{"compound": "WVS4", "space_group": "Cm", "system": "2D slab, 2 layers thick", "method": "mBEEF", "density of states within about 0.2 eV of the Fermi level [states/eV per atom]": 0.440}
{"compound": "hexagonal tungsten trioxide", "space_group": "P6/mmm", "experiment": "WO3 (hexagonal, P6/mmm): optical gap 3.17 eV (nanostructure, hydrothermal nanosheet film grown with 20% ethanol, UV-Vis Tauc plot)", "method": "HSE06", "theoretical widest gap near the Fermi level [eV]": 1.696, "theoretical gap between filled and empty levels [eV]": 1.696}
{"compound": "BaYAg2", "space_group": "P4/mmm", "system": "(110) surface, 5.3 Å film", "method": "MS-PBEl", "remark": "doubtful: it includes the strain energy of another functional's geometry", "surface energy [J/m2]": 0.60}
{"compound": "Y5Rh2Au", "space_group": "Fmmm", "system": "V_Rh⁰ defect, supercell of 32 atoms", "method": "r2SCAN", "density of states within about 0.4 eV of the Fermi level [states/eV per atom]": 0.888}
{"compound": "Hf4SiP(101)", "space_group": "P4/mcc", "system": "film 6.0 angstroms in thickness", "method": "PBEsol", "work function [eV]": 3.46}
{"compound": "Ca2VIr3(10-10)", "space_group": "P63/mmc", "system": "film 14.2 angstroms in thickness", "method": "HSE12", "density of states within about 0.2 eV of the Fermi level [states/eV per atom]": 0.397}
{"compound": "lanthanum sulfide(010)", "space_group": "C2/m", "system": "film 18.9 angstroms in thickness", "method": "HISS", "remark": "doubtful: it includes the strain energy of another functional's geometry", "surface energy [J/m2]": 0.43}
{"compound": "AlVO4", "space_group": "F-43m", "system": "Ge substituting for V, 1 in 4", "method": "PBEsol", "net spin moment of the cell [μB]": 1, "largest spin moment on one atom [μB]": 0.134}
{"compound": "Y2Pt2GaSn2", "space_group": "P1", "method": "r2SCAN", "density of states within about 0.4 eV of the Fermi level [states/eV per atom]": 0.386, "energy of mixing from Y2Pt2Ga3 and Y2Pt2Sn3 in the C2/m structure [meV/atom]": -15.86}
{"compound": "TiPtCuAl(110)", "space_group": "F-43m", "system": "film 10.8 angstroms in thickness", "method": "PBEsol", "density of states within about 0.2 eV of the Fermi level [states/eV per atom]": 0.562}
{"compound": "potassium chloride", "system": "O_Cl defect, dopant: O, 12.5%", "method": "r2SCAN", "net spin moment of the cell [μB]": 1, "largest spin moment on one atom [μB]": 0.783}
{"compound": "PdAu6", "space_group": "P4/mmm", "method": "r²SCAN+D3(BJ)-ATM", "density of states within about 0.4 eV of the Fermi level [states/eV per atom]": 0.275}